model native oxide of Cu: Cu₂O(100), bridging OH coverage 5.6 per nm², reaction O-H* + Hf(MeCp)2Me(OMe) → O-Hf(MeCp)2(OMe)* + CH4 (Hf(MeCp)2Me(OMe) = methoxo(methyl)bis(methylcyclopentadienyl)hafnium), lateral cell area: 1.43 nm²
functional: r2SCAN+rVV10
d_Hf-O (new bond, product state): 1.98 angstrom

hydroxylated m-HfO₂(1̄11) (2.3 terminal OH nm⁻², 2.3 bridging OH nm⁻²), reaction O-Hf(NEtMe)3* + H2O → O-Hf(NEtMe)2(OH)* + HNEtMe (co-reactant's ligand exchange; following O-H* + Hf(NEtMe)4 → O-Hf(NEtMe)3* + HNEtMe; the grafted Hf is bonded to two O of the surface), 1.31 nm² slab cell
functional: r2SCAN+rVV10
r(Hf-O), bond formed, in the product geometry: 1.94 angstrom

SiO₂(101) surface (α-cristobalite) bearing 4.9 OH/nm² as single silanols, reaction In-O-H* + Hf(NMe2)4 → In-O-Hf(NMe2)3* + HNMe2 (next cycle's ligand exchange; following O-H* + InMe3 → O-InMe2* + CH4 and then O-InMe2* + H2O → O-InMe(OH)* + CH4 and then O-InMe(OH)* + H2O → O-In(OH)2* + CH4; the grafted In is bonded to one O and one OH of the surface), 1.63 nm² slab cell
functional: r2SCAN+rVV10
r(Hf-O), bond formed, in the product geometry: 1.90 angstrom

TiN(111), with a full layer of O in the places of the next N, and H on one O in three, reaction O-H* + HfCl4 → O-HfCl3* + HCl (first ligand exchange), 0.93 nm² slab cell
functional: r2SCAN+rVV10
r(Hf-O), bond formed, in the product geometry: 2.18 angstrom